Lu2Ru2O7 in Fd-3m, Li interstitial defect by DFT-r2SCAN => volume that one added Li atom takes up 5.0 Å³, change of the cell's net moment with one Li atom added 0.05 μB